DFT-r2SCAN run on HfGeSnSiO8 (I-4m2) (remark: doubtful: the cell and its end members may not have kept one structure) finished: HfGeSi2O8–HfGeSn2O8 mixing energy (I-4m2 endmembers as reference) = -67.69 meV atom⁻¹